First-principles data

RuZr4 (R-3m), same cell size and shape as Ti4Ru | DFT-LDA | D(E) averaged from about 0.2 eV below to about 0.2 eV above E_F: 0.685 states/eV per atom
SrCu (P63/mmc) | GGA-PBEsol | D(E) averaged from about 0.2 eV below to about 0.2 eV above E_F: 0.571 states/eV per atom | Voigt–Reuss–Hill shear modulus: 12.74 GPa | Hill-averaged Young's modulus: 32.93 GPa | C11: 59.65 GPa | C12: 24.78 GPa | C13: 10.82 GPa
NiIrMo (P21/m), -1.5% equibiaxial strain in (001), other strain components zero | HSEsol | D(E) averaged from about 0.2 eV below to about 0.2 eV above E_F: 0.511 states/eV per atom | E_strained − E_unstrained: 13.58 meV per atom | average in-plane normal stress (+ tensile, − compressive): -11.57 GPa
Al4Pd5Mg (P4/mmm), -3% equibiaxial strain in (100), other strain components zero | HSE | D(E) averaged from about 0.2 eV below to about 0.2 eV above E_F: 0.253 states/eV per atom
Ga4ZnNi3Sr2 (P-4m2) | AM05 | D(E) averaged from about 0.2 eV below to about 0.2 eV above E_F: 0.662 states/eV per atom
Sn4CuAg4Au (Pm), at 2 GPa | GGA-PBEsol | D(E) averaged from about 0.2 eV below to about 0.2 eV above E_F: 0.316 states/eV per atom
CuCd6 (R-3), same cell size and shape as Ag6Cu | HSE | D(E) averaged from about 0.2 eV below to about 0.2 eV above E_F: 0.265 states/eV per atom
Cu2AuS2 (I4/mmm) | DFT-LDA | D(E) averaged from about 0.2 eV below to about 0.2 eV above E_F: 0.193 states/eV per atom
IrMnCaGe2 (I-4m2) | HISS | D(E) averaged from about 0.2 eV below to about 0.2 eV above E_F: 0.321 states/eV per atom | spin polarisation near the Fermi level: 18.29 % | largest on-site spin moment: 4.014 μ_B
Ba2LaIrO6 (C2/m) | r²SCAN | D(E) averaged from about 0.2 eV below to about 0.2 eV above E_F: 0.355 states/eV per atom | spin polarisation near the Fermi level: -100 % | largest on-site spin moment: 1.201 μ_B
BiFePb2O6 (Fm-3m) | GGA-PBEsol | D(E) averaged from about 0.2 eV below to about 0.2 eV above E_F: 0.230 states/eV per atom | spin polarisation near the Fermi level: -83.41 % | largest on-site spin moment: 2.382 μ_B
AgCu3 (Pm-3m), same cell size and shape as Pt3Ag | DFT-LDA | D(E) averaged from about 0.2 eV below to about 0.2 eV above E_F: 0.372 states/eV per atom | mean Fermi velocity ⟨v_F⟩: 8.916 10⁵ m/s